Gd2Zr3Ir3 in P63/mcm by PBE+U → volume 21.2 Å³/atom